Relaxed structures from a DFT study of interstitial H near the interface of HfO2 on In-terminated InP(001)

They can include metastable forms and reference structures, such as a clean host or a free molecule. Learned potentials proposed many of the starting structures, and made any amorphous part.

A periodic cell (H3Hf40In48O91P40, net moment 1 μB), relaxed in r2SCAN:
222
Lattice="11.8136 0 0 0 11.8136 0 -0.8021 0.7051 27.9106" pbc="T T T"
O 1.319 1.644 0.2
In 9.261 5.433 0.166
In 11.603 8.822 0.243
In 5.264 9.221 0.278
In 8.583 0.12 0.616
In 11.359 3.108 0.633
In 2.692 0.108 1.145
P 7.054 4.56 1.493
P 3.928 7.534 1.615
P 9.918 7.539 1.614
P 1.189 4.776 1.682
P 6.844 10.517 1.843
P 4.245 1.897 1.871
P 0.982 10.361 1.974
P 9.928 1.629 2.106
In 5.521 6.023 3.001
In 2.582 3.326 3.24
In 11.433 6.127 3.173
In 8.434 9.006 3.159
In 8.351 3.213 3.279
In 2.58 8.909 3.33
In 5.519 0.212 3.382
In 11.423 0.123 3.466
P 6.958 7.491 4.607
P 1.17 1.705 4.71
P 4.106 4.703 4.725
P 9.936 4.653 4.688
P 7 1.683 4.821
P 1.058 7.515 4.788
P 9.885 10.421 4.773
P 4.009 10.495 4.766
In 2.56 0.196 6.236
In 8.492 0.161 6.235
In 11.42 3.144 6.153
In 5.501 3.182 6.225
In 2.593 6.092 6.233
In 8.445 6.094 6.172
In 5.547 8.988 6.159
In 11.414 9.018 6.244
P 9.995 1.635 7.683
P 4.04 1.69 7.688
P 1.08 4.611 7.655
P 6.996 4.627 7.711
P 9.932 7.535 7.683
P 4.059 7.576 7.708
P 1.075 10.527 7.703
P 7.024 10.459 7.665
In 8.499 3.116 9.129
In 2.551 3.17 9.146
In 11.436 6.088 9.146
In 5.551 11.986 9.067
In 5.516 6.095 9.205
In 2.557 9.047 9.17
In 8.504 9.011 9.182
In 11.437 11.98 9.224
P 7.028 1.598 10.582
P 9.979 4.588 10.597
P 4.081 10.556 10.562
P 1.105 1.711 10.651
P 3.965 4.659 10.679
P 7.04 7.54 10.671
P 1.071 7.57 10.655
P 10.023 10.413 10.703
In 5.487 3.084 11.966
In 5.545 9.093 12.031
In 2.636 12.044 12.026
In -0.303 3.256 12.132
In 8.536 6.019 12.116
In 8.495 11.903 12.063
In 2.472 6.137 12.228
In 11.438 8.914 12.307
P 9.968 1.676 13.426
P 6.955 4.512 13.441
P 4.065 7.715 13.55
P 1.285 10.531 13.514
P 4.118 1.646 13.602
P 7 10.489 13.589
P 9.957 7.333 13.744
P 0.916 4.773 13.788
In 11.339 11.87 14.695
In 8.295 2.902 14.838
In 2.8 3.441 14.755
In 5.602 6.145 14.781
In 8.386 8.895 14.999
In 2.947 9.393 15.1
In 5.74 12.119 15.076
O 10.163 10.193 15.185
O 3.978 5.074 15.59
In 11.036 6.006 15.764
O 7.224 1.479 15.929
O 9.5 4.312 15.866
O 7.073 7.184 15.877
O 4.468 10.619 16.04
H 2.123 8.954 16.542
O -0.379 7.938 16.734
O 2.52 3.091 16.814
O -0.181 11.812 16.759
O 0.982 5.652 17.13
Hf 10.721 9.853 17.053
O 8.621 9.036 17.163
Hf 3.161 5.126 17.436
O 5.074 1.155 17.598
O 7.015 3.618 17.677
Hf 8.947 4.079 17.764
O 3.016 7.135 17.849
O 6.833 11.233 17.799
O 9.129 2.035 17.895
O 10.286 5.751 17.901
Hf 7.202 7.404 17.86
O -0.009 2.803 17.954
Hf 4.85 10.861 17.968
Hf 7.12 1.515 18.133
Hf 3.405 2.02 18.242
Hf 0.998 7.551 18.232
O 4.415 3.855 18.349
O 5.471 6.307 18.342
O 5.84 8.805 18.29
O 9.772 11.115 18.337
Hf 10.945 1.069 18.377
O 0.605 9.544 18.358
O 2.947 11.787 18.439
Hf 0.104 4.54 18.779
O 7.864 5.603 18.905
Hf 8.122 10.173 19.044
O 2.068 4.872 19.211
Hf 6.006 4.571 19.427
Hf 4.263 7.67 19.421
O 8.518 7.978 19.405
O 4.002 9.778 19.546
O 9.956 4.135 19.578
O 0.477 11.895 19.618
Hf 1.891 10.43 19.687
O 6.304 2.593 19.822
O -0.192 6.853 19.877
O 7.745 12.281 19.897
Hf 9.551 6.326 19.97
O 2.163 8.179 19.971
O 3.092 2.476 20.157
O 10.419 1.488 20.507
O 4.183 5.622 20.51
O 9.517 10.129 20.631
O 6.822 9.827 20.654
O 5.022 12.115 20.681
O 0.343 4.059 20.773
Hf 2.34 4.326 21.169
Hf 10.988 11.472 21.256
Hf 6.787 1.432 21.385
Hf 10.269 3.286 21.445
O 4.862 8.013 21.384
O 0.584 9.898 21.361
O 6.526 5.022 21.467
Hf 4.992 10.21 21.454
O 2.885 11.062 21.53
O 9.341 5.231 21.688
Hf 0.996 7.777 21.739
Hf 3.42 1.267 21.763
O 8.258 2.769 22.005
Hf 8.231 9.933 22.154
O 2.046 2.711 22.341
Hf 5.052 6.154 22.328
O 1.894 5.991 22.381
O 5.032 2.137 22.529
O 8.214 8.02 22.542
O 6.733 11.453 22.605
O 0.482 12.278 22.605
O 9.703 11.249 22.839
O -0.472 7.74 22.953
O 3.983 4.585 23.12
Hf 7.894 4.637 23.124
O 2.219 8.712 23.106
O -0.53 3.393 23.203
Hf 1.665 10.699 23.273
O 4.723 10.072 23.456
O 2.766 0.747 23.763
O 6.575 6.119 23.848
Hf 0.834 2.068 23.921
O 9.193 5.955 24.213
O 4.138 6.875 24.163
O 8.082 9.9 24.318
O -0.014 10.074 24.317
Hf 4.634 3.017 24.43
O 6.592 3.342 24.362
O 9.029 3.472 24.483
Hf 2.345 5.677 24.468
Hf 8.255 7.72 24.509
Hf 6.301 11.058 24.59
O 10.895 0.918 24.74
O 2.318 3.584 24.714
O 0.328 5.942 24.732
Hf 9.927 10.838 24.808
O 5.217 0.949 24.91
Hf 0.04 8.093 24.901
Hf 3.747 8.81 24.922
Hf 10.587 4.656 25
O 6.168 8.523 24.958
O 2.489 10.38 25.151
O 7.996 12.193 25.154
O 9.912 8.589 25.354
O 2.072 7.594 25.464
Hf 7.921 2.269 25.629
O 0.04 3.19 25.747
Hf 5.586 6.443 25.729
Hf 3.421 12.098 25.823
O 1.48 1.186 25.938
H 6.237 8.782 25.89
O 4.937 4.594 25.975
O 4.915 10.459 26.109
O 7.457 6.81 26.353
O 3.752 2.356 26.454
Hf -0.58 1.215 26.64
Hf 1.885 3.245 26.709
O 2.231 5.205 26.725
O 4.443 7.817 26.672
O 10.617 11.111 26.783
O 9.508 2.16 26.945
O 10.03 5.056 26.89
O 0.137 8.208 27.064
O 6.748 2.301 27.287
In 1.731 7.006 27.716
H 8.405 11.249 27.689
O 3.141 11.559 27.767
In 5.117 3.469 27.883

A periodic cell (H3Hf40In48O91P40, net moment 1 μB), relaxed in r2SCAN:
222
Lattice="11.8136 0 0 0 11.8136 0 -0.8021 0.7051 27.9106" pbc="T T T"
H 9.404 10.458 0.04
O 1.308 1.644 0.2
In 11.614 8.814 0.239
In 5.275 9.32 0.312
In 9.334 5.299 0.396
In 8.724 0.16 0.595
In 11.513 3.143 0.746
In 2.688 0.137 1.155
P 7.04 4.523 1.531
P 9.944 7.542 1.643
P 3.968 7.577 1.611
P 1.302 4.858 1.698
P 6.911 10.589 1.818
P 4.261 1.921 1.854
P 0.99 10.368 1.972
P 9.995 1.679 2.132
In 5.545 6.058 3.012
In 11.486 6.137 3.198
In 8.449 9.038 3.153
In 8.375 3.211 3.319
In 2.626 3.35 3.256
In 2.604 8.934 3.331
In 5.546 0.238 3.36
In 11.454 0.133 3.483
P 6.987 7.518 4.61
P 1.206 1.721 4.717
P 4.147 4.726 4.739
P 9.966 4.671 4.702
P 7.018 1.683 4.838
P 1.095 7.54 4.804
P 9.908 10.434 4.778
P 4.041 10.52 4.758
In 2.593 0.211 6.241
In 8.515 0.165 6.247
In 5.533 3.198 6.239
In 11.447 3.153 6.16
In 2.622 6.108 6.243
In 8.474 6.116 6.178
In 5.566 9.008 6.161
In 11.439 9.036 6.254
P 10.018 1.644 7.686
P 4.067 1.706 7.696
P 1.105 4.624 7.659
P 7.025 4.647 7.718
P 4.085 7.593 7.715
P 9.956 7.554 7.691
P 1.102 10.545 7.707
P 7.043 10.467 7.674
In 8.521 3.126 9.133
In 11.458 6.099 9.15
In 5.572 11.997 9.075
In 2.571 3.181 9.152
In 5.537 6.108 9.211
In 8.523 9.022 9.193
In 2.576 9.058 9.177
In 11.458 11.99 9.231
P 7.048 1.609 10.586
P 9.998 4.6 10.598
P 4.1 10.566 10.566
P 1.124 1.723 10.655
P 3.983 4.671 10.682
P 1.088 7.581 10.66
P 7.056 7.552 10.678
P 10.041 10.426 10.71
In 5.501 3.091 11.968
In 5.558 9.101 12.041
In 2.653 12.052 12.029
In -0.287 3.267 12.135
In 8.546 6.023 12.118
In 8.509 11.912 12.071
In 2.485 6.144 12.234
In 11.451 8.921 12.314
P 9.98 1.69 13.429
P 6.964 4.519 13.443
P 1.298 10.539 13.514
P 4.133 1.652 13.603
P 4.077 7.72 13.556
P 7.01 10.501 13.596
P 9.966 7.336 13.744
P 0.926 4.783 13.791
In 11.354 11.883 14.691
In 8.303 2.911 14.843
In 2.804 3.44 14.752
In 5.604 6.141 14.789
In 8.393 8.896 14.995
In 2.951 9.396 15.102
In 5.747 12.127 15.091
O 10.178 10.2 15.169
O 3.978 5.073 15.596
In 11.017 6.011 15.776
O 7.225 1.499 15.936
O 9.489 4.324 15.879
O 7.083 7.173 15.881
O 4.465 10.628 16.038
H 2.127 8.951 16.543
O -0.385 7.946 16.727
O 2.506 3.085 16.811
O -0.168 11.827 16.754
Hf 10.726 9.868 17.04
O 0.963 5.656 17.134
O 8.622 9.045 17.149
Hf 3.137 5.12 17.433
O 5.068 1.162 17.593
O 7.002 3.63 17.697
Hf 8.936 4.094 17.781
O 3.007 7.126 17.847
O 6.826 11.246 17.779
O 9.116 2.052 17.908
O -0.048 2.834 17.948
O 10.263 5.768 17.911
Hf 7.195 7.4 17.863
Hf 4.845 10.863 17.967
Hf 7.112 1.526 18.143
Hf 3.399 2.02 18.239
Hf 0.987 7.556 18.227
O 4.401 3.86 18.35
O 5.829 8.807 18.263
O 9.753 11.143 18.292
Hf 10.938 1.084 18.369
O 5.472 6.311 18.358
O 0.597 9.55 18.35
O 2.942 11.787 18.433
Hf 0.079 4.562 18.794
O 7.851 5.608 18.939
Hf 8.118 10.179 19.002
O 2.051 4.866 19.212
Hf 5.992 4.565 19.439
Hf 4.258 7.672 19.417
O 8.512 7.987 19.389
O 3.995 9.776 19.542
O 9.936 4.161 19.599
O 0.471 11.902 19.606
Hf 1.883 10.433 19.681
O 6.29 2.586 19.837
O -0.205 6.852 19.876
O 7.732 12.276 19.897
Hf 9.525 6.339 20.011
O 2.154 8.18 19.958
O 3.082 2.475 20.154
O 10.413 1.496 20.494
O 4.167 5.615 20.514
O 6.805 9.831 20.607
O 9.524 10.149 20.581
O 5.005 12.109 20.665
O 0.325 4.057 20.781
Hf 2.324 4.308 21.165
Hf 10.983 11.482 21.244
O 0.564 9.894 21.347
Hf 6.764 1.403 21.395
O 4.872 8 21.378
Hf 4.987 10.213 21.449
Hf 10.252 3.284 21.454
O 6.507 5 21.487
O 2.865 11.064 21.519
O 9.318 5.217 21.729
Hf 0.998 7.783 21.727
Hf 3.391 1.255 21.759
O 8.245 2.738 22.019
Hf 8.226 9.947 22.085
O 2.009 2.692 22.329
Hf 5.032 6.135 22.324
O 1.865 5.981 22.371
O 8.258 7.998 22.424
O 5.009 2.104 22.531
O 6.698 11.403 22.605
O 0.47 12.267 22.602
O 9.682 11.261 22.813
O -0.479 7.706 22.931
O 2.269 8.729 23.032
O 3.961 4.554 23.105
O -0.574 3.378 23.22
Hf 7.872 4.588 23.151
Hf 1.64 10.678 23.267
O 4.673 10.081 23.448
O 2.755 0.747 23.761
Hf 0.8 2.057 23.92
O 6.571 6.092 23.865
O 4.087 6.835 24.15
O 8.078 9.856 24.198
O 6.567 3.283 24.336
O 9.098 5.926 24.303
O -0.047 10.013 24.289
Hf 4.618 2.992 24.412
Hf 2.271 5.667 24.434
Hf 8.112 7.745 24.365
O 8.988 3.407 24.53
Hf 6.273 10.865 24.625
O 10.878 0.89 24.731
O 2.255 3.581 24.693
O 0.246 5.901 24.75
Hf 9.901 10.806 24.787
O 5.241 0.875 24.933
Hf -0.089 8.036 24.904
O 6.155 8.461 24.901
Hf 3.723 8.81 24.876
Hf 10.508 4.621 25.061
O 2.456 10.373 25.138
O 7.972 12.031 25.239
O 9.807 8.566 25.342
O 1.994 7.597 25.362
Hf 7.847 2.146 25.596
Hf 5.503 6.539 25.698
O -0.007 3.17 25.769
Hf 3.42 12.085 25.797
O 1.468 1.192 25.932
O 4.993 4.624 25.958
O 4.834 10.406 26.122
O 3.75 2.376 26.402
Hf -0.605 1.19 26.633
O 7.444 6.938 26.585
Hf 1.87 3.244 26.683
O 2.224 5.209 26.694
O 4.261 7.738 26.657
O 10.654 11.066 26.743
O 9.422 2.009 26.932
O 9.982 4.976 26.976
H 7.329 7.827 26.955
O 0.137 8.185 27.062
O 6.746 2.273 27.283
In 1.872 7.097 27.598
In 5.126 3.474 27.836
O 3.138 11.613 27.766

A periodic cell (H3Hf40In48O91P40, charge -1), relaxed in r2SCAN:
222
Lattice="11.8136 0 0 0 11.8136 0 -0.8021 0.7051 27.9106" pbc="T T T"
In 9.444 5.253 0.035
O 1.297 1.679 0.162
In 11.674 8.825 0.207
In 5.314 9.316 0.323
In 8.718 0.225 0.56
In 11.548 3.233 0.734
In 2.678 0.149 1.128
H 8.964 7.243 1.276
P 6.97 4.645 1.463
P 3.948 7.628 1.636
P 1.318 4.926 1.722
P 4.208 1.958 1.845
P 6.882 10.695 1.837
P 10.013 7.924 1.938
P 0.959 10.41 1.976
P 9.985 1.764 2.088
In 5.492 6.061 3
In 8.3 3.3 3.205
In 11.419 6.097 3.191
In 2.613 3.396 3.268
In 2.567 8.977 3.341
In 5.484 0.314 3.367
In 8.367 9.311 3.354
In 11.422 0.221 3.46
P 6.945 7.576 4.609
P 1.181 1.775 4.73
P 9.887 4.687 4.696
P 6.995 1.766 4.81
P 4.109 4.781 4.775
P 1.033 7.571 4.79
P 4.006 10.563 4.772
P 9.921 10.6 4.895
In 2.561 0.256 6.248
In 11.405 3.2 6.154
In 5.513 3.251 6.238
In 2.57 6.164 6.246
In 8.435 6.177 6.17
In 5.526 9.047 6.172
In 8.463 0.299 6.297
In 11.429 9.081 6.272
P 4.047 1.749 7.698
P 9.995 1.726 7.734
P 1.065 4.667 7.663
P 7.001 4.699 7.727
P 4.046 7.635 7.729
P 9.93 7.596 7.693
P 7.014 10.522 7.674
P 1.083 10.59 7.732
In 2.542 3.22 9.144
In 5.541 12.037 9.083
In 8.489 3.194 9.163
In 5.505 6.148 9.216
In 11.427 6.14 9.156
In 2.554 9.1 9.196
In 8.494 9.069 9.187
In 11.428 12.032 9.245
P 7.025 1.644 10.595
P 9.979 4.647 10.621
P 4.083 10.602 10.582
P 1.109 1.758 10.661
P 3.958 4.698 10.686
P 1.066 7.613 10.668
P 7.035 7.59 10.677
P 10.016 10.456 10.717
In 5.474 3.115 11.977
In 5.545 9.133 12.049
In 2.632 12.084 12.039
In -0.309 3.292 12.141
In 8.523 6.068 12.128
In 8.481 11.936 12.08
In 2.464 6.171 12.236
In 11.427 8.947 12.323
P 9.969 1.703 13.428
P 6.948 4.543 13.44
P 1.284 10.561 13.518
P 4.118 1.669 13.615
P 4.064 7.738 13.551
P 6.99 10.526 13.613
P 0.912 4.801 13.795
P 9.955 7.358 13.752
In 11.335 11.895 14.703
In 8.282 2.922 14.832
In 2.788 3.457 14.759
In 5.593 6.164 14.79
In 8.383 8.917 15.002
In 2.939 9.406 15.104
In 5.72 12.142 15.126
O 10.172 10.207 15.176
O 3.977 5.077 15.584
In 11.033 6.005 15.771
O 7.243 1.485 15.921
O 9.497 4.316 15.855
O 7.081 7.19 15.865
O 4.462 10.605 16.05
H 2.094 8.924 16.516
O -0.373 7.931 16.718
O 2.526 3.083 16.811
O -0.154 11.806 16.755
Hf 10.739 9.85 17.043
O 0.997 5.646 17.126
O 8.636 9.027 17.152
Hf 3.183 5.119 17.446
O 5.087 1.141 17.553
O 7.029 3.603 17.674
Hf 8.96 4.066 17.759
O 3.035 7.127 17.833
O 6.843 11.223 17.774
O 9.138 2.022 17.893
O -0.02 2.802 17.934
O 10.292 5.737 17.887
Hf 7.217 7.384 17.855
Hf 4.863 10.843 17.982
Hf 7.135 1.503 18.136
Hf 3.424 2.006 18.227
Hf 1.012 7.538 18.217
O 4.436 3.833 18.335
O 5.486 6.283 18.316
O 5.859 8.787 18.277
O 0.616 9.531 18.341
O 9.782 11.111 18.312
Hf 10.96 1.059 18.379
O 2.965 11.774 18.431
Hf 0.114 4.534 18.778
O 7.876 5.583 18.909
Hf 8.131 10.159 19.026
O 2.085 4.848 19.204
Hf 6.02 4.549 19.43
Hf 4.282 7.645 19.419
O 8.532 7.955 19.386
O 4.01 9.751 19.536
O 9.966 4.126 19.568
O 0.494 11.877 19.606
Hf 1.905 10.409 19.681
O 6.316 2.562 19.818
O -0.182 6.823 19.853
O 2.174 8.153 19.945
O 7.753 12.248 19.881
Hf 9.555 6.307 19.988
O 3.122 2.456 20.141
O 10.425 1.449 20.486
O 4.207 5.624 20.476
O 6.831 9.791 20.619
O 9.528 10.099 20.597
O 5.032 12.075 20.632
O 0.352 4.027 20.757
Hf 2.355 4.288 21.163
Hf 10.998 11.429 21.244
O 0.585 9.86 21.326
Hf 6.785 1.375 21.388
Hf 10.259 3.246 21.423
O 4.881 7.997 21.379
O 6.533 4.987 21.452
Hf 5.011 10.193 21.454
O 2.885 11.043 21.509
Hf 3.417 1.23 21.745
O 9.35 5.189 21.691
Hf 1.025 7.756 21.718
O 8.26 2.713 21.978
Hf 8.241 9.866 22.122
O 2.03 2.656 22.303
O 1.89 5.96 22.344
Hf 5.06 6.129 22.329
O 5.036 2.067 22.513
O 8.235 7.95 22.495
O 6.729 11.369 22.595
O 0.492 12.211 22.593
O 9.715 11.179 22.823
O -0.458 7.709 22.914
O 3.968 4.527 23.032
O 2.299 8.704 23.011
Hf 7.884 4.6 23.131
O -0.535 3.317 23.162
Hf 1.68 10.641 23.278
O 4.669 10.128 23.445
O 2.768 0.732 23.757
O 6.565 6.057 23.83
Hf 0.849 1.996 23.904
O 4.095 6.812 24.124
O 9.156 5.906 24.24
O 6.574 3.293 24.297
O 8.083 9.818 24.264
O -0.006 9.983 24.309
Hf 4.625 2.983 24.409
Hf 2.338 5.644 24.42
O 9.002 3.38 24.465
Hf 8.115 7.699 24.493
Hf 6.293 10.865 24.628
O 10.908 0.845 24.71
O 2.326 3.553 24.669
O 0.317 5.883 24.673
O 6.068 8.444 24.836
Hf 9.925 10.772 24.797
O 5.256 0.889 24.932
Hf 10.591 4.57 24.898
Hf -0.055 7.998 24.89
Hf 3.793 8.773 24.86
O 2.513 10.346 25.137
O 7.983 12.049 25.183
O 2.022 7.588 25.346
O 9.856 8.541 25.373
Hf 7.846 2.16 25.553
O 0.059 3.095 25.655
Hf 5.588 6.532 25.748
Hf 3.445 12.065 25.811
O 4.936 4.618 25.885
O 1.5 1.143 25.95
O 4.888 10.422 26.149
O 3.764 2.361 26.424
O 7.468 6.744 26.352
Hf -0.609 1.213 26.606
Hf 1.885 3.229 26.654
O 2.212 5.195 26.697
O 4.25 7.73 26.682
O 10.21 4.84 26.81
O 10.645 11.08 26.755
O 9.411 1.996 26.889
O 0.185 8.179 27.071
O 6.749 2.339 27.253
In 1.994 7.138 27.542
In 5.114 3.535 27.815
O 3.155 11.6 27.785
H 8.504 11.206 27.888

A periodic cell (H3Hf40In48O91P40, charge -1), relaxed in r2SCAN:
222
Lattice="11.8136 0 0 0 11.8136 0 -0.8021 0.7051 27.9106" pbc="T T T"
O 1.348 1.636 0.195
In 9.187 5.553 0.232
In 11.676 8.847 0.233
In 5.282 9.286 0.261
In 8.654 0.148 0.557
In 11.407 3.257 0.76
In 2.705 0.151 1.135
H 10.023 4.51 1.537
P 7.016 4.567 1.48
P 3.979 7.592 1.638
P 9.985 7.599 1.62
P 1.355 4.849 1.656
P 6.891 10.564 1.82
P 4.29 1.908 1.872
P 1.031 10.371 1.989
P 10.002 1.608 2.087
In 5.55 6.057 2.996
In 11.501 6.111 3.127
In 8.453 9.034 3.133
In 8.412 3.223 3.218
In 2.625 3.335 3.227
In 5.562 0.233 3.368
In 2.618 8.935 3.35
In 11.46 0.116 3.471
P 7.001 7.508 4.602
P 1.206 1.713 4.709
P 4.154 4.714 4.717
P 9.977 4.665 4.668
P 7.056 1.704 4.799
P 1.093 7.519 4.785
P 9.913 10.417 4.77
P 4.056 10.52 4.774
In 11.449 3.154 6.138
In 2.595 0.211 6.235
In 8.523 0.171 6.218
In 5.554 3.191 6.206
In 2.633 6.103 6.218
In 8.491 6.099 6.155
In 5.583 9.001 6.154
In 11.45 9.018 6.236
P 1.115 4.621 7.644
P 10.026 1.642 7.674
P 4.081 1.709 7.68
P 7.034 4.641 7.704
P 9.963 7.543 7.681
P 4.093 7.586 7.704
P 1.104 10.537 7.698
P 7.058 10.472 7.662
In 8.528 3.122 9.12
In 2.582 3.18 9.135
In 11.469 6.094 9.137
In 5.58 11.997 9.061
In 5.548 6.103 9.198
In 8.533 9.02 9.178
In 2.584 9.054 9.164
In 11.463 11.987 9.219
P 7.053 1.609 10.58
P 1.133 1.722 10.642
P 10.005 4.598 10.589
P 4.106 10.567 10.557
P 3.991 4.669 10.672
P 1.096 7.58 10.652
P 7.064 7.552 10.667
P 10.046 10.425 10.703
In 5.507 3.091 11.965
In 5.567 9.103 12.032
In 2.659 12.055 12.023
In -0.277 3.265 12.125
In 8.556 6.026 12.111
In 8.512 11.91 12.067
In 2.494 6.143 12.225
In 11.458 8.923 12.308
P 9.986 1.69 13.419
P 6.97 4.524 13.437
P 4.084 7.723 13.547
P 1.302 10.546 13.51
P 4.137 1.656 13.602
P 7.01 10.505 13.594
P 9.971 7.342 13.739
P 0.933 4.784 13.78
In 11.353 11.885 14.695
In 8.308 2.91 14.838
In 2.812 3.45 14.754
In 5.612 6.147 14.789
In 8.397 8.904 14.998
In 2.96 9.4 15.098
In 5.747 12.13 15.101
O 10.175 10.207 15.171
O 3.983 5.083 15.59
In 11.026 6.019 15.776
O 7.236 1.496 15.926
O 9.499 4.322 15.864
O 7.086 7.191 15.872
O 4.468 10.627 16.041
H 2.112 8.949 16.521
O -0.386 7.955 16.722
O 2.516 3.1 16.808
O -0.18 11.833 16.755
Hf 10.72 9.874 17.049
O 0.976 5.667 17.124
O 8.623 9.052 17.152
Hf 3.155 5.139 17.44
O 5.072 1.171 17.577
O 7.01 3.635 17.678
Hf 8.941 4.096 17.767
O 3.014 7.145 17.84
O 6.828 11.253 17.784
O 9.12 2.054 17.899
O -0.033 2.83 17.946
O 10.274 5.767 17.889
Hf 7.201 7.417 17.861
Hf 4.847 10.875 17.975
Hf 7.115 1.533 18.145
Hf 3.407 2.033 18.237
Hf 0.993 7.567 18.223
O 4.413 3.868 18.343
O 5.472 6.321 18.334
O 5.84 8.821 18.277
O 0.598 9.56 18.341
O 9.763 11.139 18.319
Hf 10.938 1.09 18.382
O 2.943 11.802 18.424
Hf 0.091 4.562 18.786
O 7.858 5.618 18.913
Hf 8.114 10.192 19.036
O 2.062 4.875 19.206
Hf 6 4.585 19.436
Hf 4.261 7.678 19.424
O 8.514 7.993 19.395
O 3.992 9.788 19.536
O 9.943 4.164 19.58
O 0.468 11.912 19.61
Hf 1.882 10.449 19.681
O 6.303 2.604 19.827
O -0.201 6.861 19.857
O 2.154 8.193 19.947
O 7.733 12.289 19.891
Hf 9.539 6.34 19.988
O 3.094 2.493 20.147
O 10.409 1.501 20.499
O 4.175 5.654 20.49
O 6.812 9.831 20.63
O 9.503 10.146 20.613
O 5.012 12.121 20.643
O 0.328 4.071 20.769
Hf 2.331 4.322 21.171
O 0.559 9.909 21.336
Hf 10.971 11.483 21.256
Hf 6.771 1.426 21.4
O 4.86 8.027 21.383
Hf 4.989 10.236 21.442
Hf 10.248 3.299 21.454
O 6.51 5.028 21.461
O 2.854 11.093 21.5
O 9.325 5.244 21.699
Hf 1.008 7.805 21.726
Hf 3.394 1.272 21.756
O 8.247 2.763 22.006
Hf 8.218 9.922 22.14
O 1.997 2.693 22.31
Hf 5.031 6.16 22.335
O 1.844 5.996 22.356
O 5.019 2.114 22.517
O 8.204 8.01 22.525
O 6.718 11.429 22.596
O 0.454 12.274 22.608
O 9.695 11.225 22.842
O -0.462 7.753 22.934
O 3.936 4.553 23.042
O 2.302 8.764 22.992
Hf 7.873 4.652 23.14
O -0.579 3.385 23.204
Hf 1.646 10.698 23.273
O 4.658 10.183 23.431
O 2.748 0.761 23.746
O 6.533 6.082 23.848
Hf 0.784 2.072 23.915
O 4.053 6.825 24.132
O 6.564 3.317 24.308
O 9.114 5.98 24.258
O 8.047 9.882 24.292
O -0.037 10.046 24.319
Hf 4.613 3.029 24.41
Hf 2.263 5.685 24.422
O 8.985 3.467 24.51
Hf 8.072 7.767 24.513
Hf 6.264 10.942 24.621
O 10.868 0.919 24.742
O 2.242 3.598 24.677
O 0.231 5.929 24.758
O 6.026 8.46 24.812
Hf 3.766 8.815 24.817
Hf 9.9 10.838 24.822
O 5.217 0.94 24.928
Hf -0.089 8.061 24.912
Hf 10.472 4.689 25.097
O 2.484 10.382 25.125
O 7.967 12.128 25.168
O 1.991 7.627 25.31
O 9.822 8.602 25.39
Hf 7.841 2.219 25.586
Hf 5.535 6.562 25.737
O -0.032 3.225 25.783
Hf 3.404 12.11 25.79
O 1.451 1.224 25.902
O 4.949 4.633 25.914
O 4.863 10.462 26.111
O 3.72 2.4 26.419
O 7.4 6.819 26.399
Hf -0.622 1.26 26.647
Hf 1.847 3.28 26.677
O 2.233 5.243 26.672
O 4.213 7.79 26.672
O 10.642 11.13 26.786
O 9.414 2.098 26.915
O 9.894 5.087 26.975
O 0.201 8.224 27.067
O 6.723 2.311 27.277
In 1.986 7.167 27.533
H 8.428 11.202 27.724
In 5.095 3.51 27.812
O 3.131 11.598 27.75
